We ran r2SCAN meta-GGA on Ni14IrZn [Amm2] and found that its 3d orbital population per Ni atom (occupied states) is 8.8, its centroid of the occupied Ni 3d PDOS (E_F = 0) is -2.25 eV, its 5d orbital population per Ir atom (occupied states) is 8.2, its centroid of the occupied Ir 5d PDOS (E_F = 0) is -3.54 eV, its 3d orbital population per Zn atom (occupied states) is 9.9 and its centroid of the occupied Zn 3d PDOS (E_F = 0) is -7.52 eV.
When SrYPt₂As₂ [P6₃/mmc] is calculated with r2SCAN meta-GGA, the 4d orbital population per Y atom (occupied states) is 1.9, the centroid of the occupied Y 4d PDOS (E_F = 0) is -3.02 eV, the 5d orbital population per Pt atom (occupied states) is 9.1, the centroid of the occupied Pt 5d PDOS (E_F = 0) is -3.32 eV, the 4s orbital population per As atom (occupied states) is 1.6 and the centroid of the occupied As 4s PDOS (E_F = 0) is -11.50 eV.
When NaVOF₄·H₂O [Pna2₁] is calculated with r2SCAN meta-GGA, the 3d orbital population per V atom (occupied states) is 2.7, the occupied V 3d band centre relative to the VBM is -2.99 eV, the 2p orbital population per O atom (occupied states) is 4.7, the occupied O 2p band centre relative to the VBM is -1.85 eV, the 1s orbital population per H atom (occupied states) is 0.3 and the occupied H 1s band centre relative to the VBM is -5.66 eV.
When KCo₂As₂ [I4/mmm] is calculated with r2SCAN meta-GGA, the 4p orbital population per As atom (occupied states) is 3.8 and the centroid of the occupied As 4p PDOS (E_F = 0) is -3.97 eV.
We ran r2SCAN meta-GGA on Ca3Mg2Pt3In [Amm2] and found that its 5d orbital population per Pt atom (occupied states) is 9.5, its centroid of the occupied Pt 5d PDOS (E_F = 0) is -3.12 eV, its 5s orbital population per In atom (occupied states) is 1.5, its centroid of the occupied In 5s PDOS (E_F = 0) is -5.74 eV, its 5p orbital population per In atom (occupied states) is 2.6 and its centroid of the occupied In 5p PDOS (E_F = 0) is -2.95 eV.
When La₆CrGe₂S₁₄ [P1] is calculated with r2SCAN meta-GGA, the 5d orbital population per La atom (occupied states) is 1.7, the 4f orbital population per La atom (occupied states) is 0.2, the occupied La 4f band centre relative to the VBM is -2.82 eV, the 3d orbital population per Cr atom (occupied states) is 4.7, the occupied Cr 3d band centre relative to the VBM is -2.07 eV and the 4s orbital population per Ge atom (occupied states) is 1.1.
We ran r2SCAN meta-GGA on SnP4O11 [Cmce] and found that its 2p orbital population per O atom (occupied states) is 4.8 and its occupied O 2p band centre relative to the VBM is -4.11 eV.
When La₆ZnAl₃ [P2₁/m] is calculated with r2SCAN meta-GGA, the 3p orbital population per Al atom (occupied states) is 1.9 and the centroid of the occupied Al 3p PDOS (E_F = 0) is -1.47 eV.
When YTi₂Sn [Cmcm] is calculated with r2SCAN meta-GGA, the 5p orbital population per Sn atom (occupied states) is 3.3 and the centroid of the occupied Sn 5p PDOS (E_F = 0) is -2.15 eV.
We ran r2SCAN meta-GGA on CsRbK₂V₂O₇ [C2/m] and found that its 5p orbital population per Cs atom (occupied states) is 5.9, its occupied Cs 5p band centre relative to the VBM is -6.38 eV, its 4p orbital population per Rb atom (occupied states) is 6.0, its occupied Rb 4p band centre relative to the VBM is -8.77 eV, its 3p orbital population per K atom (occupied states) is 6.0 and its occupied K 3p band centre relative to the VBM is -12.01 eV.
We ran r2SCAN meta-GGA on BaPdCuSb₂ [P4/nmm] and found that its 5p orbital population per Ba atom (occupied states) is 6.0, its centroid of the occupied Ba 5p PDOS (E_F = 0) is -13.50 eV, its 4d orbital population per Pd atom (occupied states) is 9.4, its centroid of the occupied Pd 4d PDOS (E_F = 0) is -3.31 eV, its 3d orbital population per Cu atom (occupied states) is 9.8 and its centroid of the occupied Cu 3d PDOS (E_F = 0) is -2.78 eV.
When Rb₃PbCr₂Br₉ [Cm] is calculated with r²SCAN+U+rVV10, the 4p orbital population per Rb atom (occupied states) is 6.0, the occupied Rb 4p band centre relative to the VBM is -11.05 eV, the 6s orbital population per Pb atom (occupied states) is 1.9, the occupied Pb 6s band centre relative to the VBM is -7.68 eV, the 6p orbital population per Pb atom (occupied states) is 1.5 and the 3d orbital population per Cr atom (occupied states) is 4.6.
We ran r²SCAN+rVV10 on RbKCdBr4 [P21/m] and found that its 4p orbital population per Rb atom (occupied states) is 6.0, its occupied Rb 4p band centre relative to the VBM is -9.29 eV, its 3p orbital population per K atom (occupied states) is 6.0, its occupied K 3p band centre relative to the VBM is -12.01 eV, its 4d orbital population per Cd atom (occupied states) is 10 and its occupied Cd 4d band centre relative to the VBM is -7.08 eV.
When YPtCu4 [F-43m] is calculated with r2SCAN meta-GGA, the 4d orbital population per Y atom (occupied states) is 2.4, the centroid of the occupied Y 4d PDOS (E_F = 0) is -2.99 eV, the 5d orbital population per Pt atom (occupied states) is 9.2, the centroid of the occupied Pt 5d PDOS (E_F = 0) is -2.93 eV, the 3d orbital population per Cu atom (occupied states) is 9.7 and the centroid of the occupied Cu 3d PDOS (E_F = 0) is -3.14 eV.
We ran r2SCAN meta-GGA on Hf₃Rh₂PdGaAl₂ [Amm2] and found that its 5d orbital population per Hf atom (occupied states) is 2.9, its centroid of the occupied Hf 5d PDOS (E_F = 0) is -2.63 eV, its 4d orbital population per Rh atom (occupied states) is 8.3, its centroid of the occupied Rh 4d PDOS (E_F = 0) is -3.13 eV, its 4d orbital population per Pd atom (occupied states) is 9.2 and its centroid of the occupied Pd 4d PDOS (E_F = 0) is -4.12 eV.
When ScZnIn [Imm2] is calculated with r2SCAN meta-GGA, the 5p orbital population per In atom (occupied states) is 3.0 and the centroid of the occupied In 5p PDOS (E_F = 0) is -2.76 eV.
When La₆Al₂GeS₁₄ [P3] is calculated with r2SCAN meta-GGA, the 4p orbital population per Ge atom (occupied states) is 2.2, the 3p orbital population per S atom (occupied states) is 4.7 and the occupied S 3p band centre relative to the VBM is -2.00 eV.
We ran r²SCAN+U on CsFeMo₂O₈ [P-3m1] and found that its 2p orbital population per O atom (occupied states) is 4.8 and its occupied O 2p band centre relative to the VBM is -1.85 eV.
When Tl₅I₅Br [C2/m] is calculated with r²SCAN+rVV10, the 6s orbital population per Tl atom (occupied states) is 1.9, the centroid of the occupied Tl 6s PDOS (E_F = 0) is -4.20 eV, the 6p orbital population per Tl atom (occupied states) is 1.0, the 5p orbital population per I atom (occupied states) is 5.2, the centroid of the occupied I 5p PDOS (E_F = 0) is -1.65 eV and the 4p orbital population per Br atom (occupied states) is 5.3.
When C₆H₈NNaO₅ [Ima2] is calculated with r²SCAN+rVV10, the 1s orbital population per H atom (occupied states) is 0.5 and the occupied H 1s band centre relative to the VBM is -6.39 eV.
We ran r2SCAN meta-GGA on Ir3Te4Se2 [C2/m] and found that its 5d orbital population per Ir atom (occupied states) is 7.9, its centroid of the occupied Ir 5d PDOS (E_F = 0) is -3.31 eV, its 5s orbital population per Te atom (occupied states) is 1.8, its centroid of the occupied Te 5s PDOS (E_F = 0) is -12.35 eV, its 5p orbital population per Te atom (occupied states) is 3.9 and its centroid of the occupied Te 5p PDOS (E_F = 0) is -4.33 eV.
We ran r²SCAN+U on MgVSi₂O₆ [C2/c] and found that its 3d orbital population per V atom (occupied states) is 3.5, its occupied V 3d band centre relative to the VBM is -0.86 eV, its 3p orbital population per Si atom (occupied states) is 0.9, its occupied Si 3p band centre relative to the VBM is -7.39 eV, its 2p orbital population per O atom (occupied states) is 5.2 and its occupied O 2p band centre relative to the VBM is -5.63 eV.
When WPt12Sn3 [P4/mmm] is calculated with r2SCAN meta-GGA, the 5p orbital population per Sn atom (occupied states) is 2.5 and the centroid of the occupied Sn 5p PDOS (E_F = 0) is -5.64 eV.
We ran r²SCAN+rVV10 on C₈H₂₈Cu₂N₁₂O₆S₆ [P-1] and found that its 2p orbital population per N atom (occupied states) is 3.9, its occupied N 2p band centre relative to the VBM is -6.96 eV, its 1s orbital population per H atom (occupied states) is 0.4, its occupied H 1s band centre relative to the VBM is -9.17 eV, its 3p orbital population per S atom (occupied states) is 4.4 and its occupied S 3p band centre relative to the VBM is -3.24 eV.
We ran r2SCAN meta-GGA on Pt3Zn10 [Cm] and found that its 5d orbital population per Pt atom (occupied states) is 9.4, its centroid of the occupied Pt 5d PDOS (E_F = 0) is -3.73 eV, its 3d orbital population per Zn atom (occupied states) is 10 and its centroid of the occupied Zn 3d PDOS (E_F = 0) is -7.66 eV.
We ran r2SCAN meta-GGA on Ti8FeGa2 [Immm] and found that its 4p orbital population per Ga atom (occupied states) is 2.8 and its centroid of the occupied Ga 4p PDOS (E_F = 0) is -2.50 eV.
When K₃Gd(BH₄)₆ [P2₁/c] is calculated with r2SCAN meta-GGA, the 2p orbital population per B atom (occupied states) is 2.8, the occupied B 2p band centre relative to the VBM is -1.06 eV, the 1s orbital population per H atom (occupied states) is 1.0 and the occupied H 1s band centre relative to the VBM is -2.26 eV.
When CaSnP [P4/nmm] is calculated with r²SCAN+rVV10, the 5s orbital population per Sn atom (occupied states) is 1.5, the centroid of the occupied Sn 5s PDOS (E_F = 0) is -7.52 eV, the 5p orbital population per Sn atom (occupied states) is 2.6, the 3p orbital population per P atom (occupied states) is 4.5 and the centroid of the occupied P 3p PDOS (E_F = 0) is -2.26 eV.
When Mg3MnCl8 [R-3m] is calculated with r²SCAN+U+rVV10, the 3d orbital population per Mn atom (occupied states) is 5.2, the occupied Mn 3d band centre relative to the VBM is -2.77 eV, the 3p orbital population per Cl atom (occupied states) is 5.7 and the occupied Cl 3p band centre relative to the VBM is -2.53 eV.
When RbSrCrF₆ [Imma] is calculated with r²SCAN+U, the 4p orbital population per Rb atom (occupied states) is 6.0, the occupied Rb 4p band centre relative to the VBM is -8.47 eV, the 3d orbital population per Cr atom (occupied states) is 3.9, the occupied Cr 3d band centre relative to the VBM is -2.14 eV, the 2p orbital population per F atom (occupied states) is 5.7 and the occupied F 2p band centre relative to the VBM is -3.29 eV.
When Ta₄Co₅As₅ [I-4] is calculated with r2SCAN meta-GGA, the 5d orbital population per Ta atom (occupied states) is 4.0, the occupied Ta 5d band centre relative to the VBM is -2.69 eV, the 3d orbital population per Co atom (occupied states) is 8.0, the occupied Co 3d band centre relative to the VBM is -1.76 eV, the 4s orbital population per As atom (occupied states) is 1.6 and the occupied As 4s band centre relative to the VBM is -11.70 eV.
We ran r2SCAN meta-GGA on CsGdZnO₃ [Cmcm] and found that its 5p orbital population per Cs atom (occupied states) is 5.9, its occupied Cs 5p band centre relative to the VBM is -7.52 eV, its 5d orbital population per Gd atom (occupied states) is 1.3, its occupied Gd 5d band centre relative to the VBM is -2.45 eV, its 4f orbital population per Gd atom (occupied states) is 7.1 and its occupied Gd 4f band centre relative to the VBM is -2.26 eV.